Na2AgAlP2 (Ibam) by vdW-DF3-opt2 -> volume 19.4 Å³/atom
marcasite-type ruthenium ditelluride, temperature: 300 by Boltzmann equation in r2SCAN -> mean lattice thermal conductivity in r2SCAN at 300 K 23.3 W/(m K)
ZnInPS (Pca2$_{1}$) by HSE06 -> calculated least direct gap 2.23 eV, density 4.42 g/cm³, energy above competing phases 43 meV/atom
KF3 (P4/mbm) by r2SCAN+rVV10 -> change of the mean refractive index with pressure 20.21 10⁻³ per GPa, largest stress-optic coefficient 290.7 per TPa, largest acousto-optic figure of merit for longitudinal sound 42.22 10⁻¹⁵ s³/kg, largest Brillouin figure n⁷p²/ρv 1305.9 10⁻⁹ m² s/kg
Sc$_{3}$Be$_{8}$P$_{8}$ (P$\bar{3}$m1) by r²SCAN -> resistivity at 300 K of a square wire 8 nm wide in r2SCAN 43.0 μΩ cm
SbAsOS$_{2}$ (P2$_{1}$/c) by r²SCAN -> calculated least direct gap 1.75 eV
Tl$_{4}$IBr$_{3}$ (Im$\bar{3}$m) by r2SCAN, of the electrons alone -> birefringence 0.000, refractive index 2.432
Li$_{2}$BaCd$_{2}$Ge$_{2}$ (R$\bar{3}$m) by r²SCAN -> volume 22.9 Å³/atom
Li4PdHg2Cd (R3m) by r²SCAN -> shear modulus 10 GPa, Young's modulus 29 GPa
Li$_{5}$Pb$_{6}$ (Immm) by r2SCAN+rVV10 -> calculated band gap 0.00 eV
Tl$_{4}$BS$_{3}$Br (Cm) by r²SCAN -> density 6.44 g/cm³, energy above competing phases 42 meV/atom, cohesive energy 3.33 eV/atom
ZrN$_{2}$ (I4/mcm) by r²SCAN -> density 6.57 g/cm³, energy above competing phases 456 meV/atom, cohesive energy 6.03 eV/atom, states at Fermi level 0.13 per eV per atom